Computed values

At the r2SCAN level, Cu1 F3 (Pm-3m) shows a ρ of 3.88 g/cm3, an E$_{hull}$ (compound itself excluded from the hull) of 48 meV/atom and a cohesive energy per atom of 3.25 eV/atom.
According to PBE, B2 Ir1 Os4 Ta2 Ti1 (P4/mbm) has a ρ of 17.14 g/cm3, an E$_{hull}$ (compound itself excluded from the hull) of 28 meV/atom, a cohesive energy per atom of 8.02 eV/atom and a total DOS at the Fermi energy of 0.23 per eV per atom.
At the r2SCAN level, B1 Ni1 W1 (Cmcm) shows a ρ of 13.49 g/cm3, a cohesive energy per atom of 6.55 eV/atom and a total DOS at the Fermi energy of 0.49 per eV per atom.
According to r2SCAN, Y12Ni2Sn3 (I4/mmm) has a ρ of 5.42 g/cm3, an E$_{hull}$ (compound itself excluded from the hull) of 84 meV/atom, a cohesive energy per atom of 4.45 eV/atom and a total DOS at the Fermi energy of 0.70 per eV per atom.
In experiments on Nb1 Te2 (C2/m), the density is 7.6 g/cm³. According to r2SCAN+rVV10, Nb1 Te2 (P6$_3$/mmc) has a ρ of 7.07 g/cm3, an E$_{hull}$ (compound itself excluded from the hull) of 16 meV/atom, a cohesive energy per atom of 4.46 eV/atom and a total DOS at the Fermi energy of 0.63 per eV per atom.
At the r2SCAN level, Bi1 Nb2 (I4/mmm) shows a ρ of 9.75 g/cm3, a cohesive energy per atom of 5.00 eV/atom and a total DOS at the Fermi energy of 0.40 per eV per atom.
Measurements on FeCl2·2H2O (C2/m) find a density of 2.35 g/cm³. At the r2SCAN+rVV10 level, FeCl2·2H2O (C2/m) shows a ρ of 2.51 g/cm3, an E$_{hull}$ (compound itself excluded from the hull) of -11 meV/atom and a cohesive energy per atom of 3.63 eV/atom.
At the r2SCAN+U level, BiMnTaO6 (P-31c) shows a ρ of 7.92 g/cm3.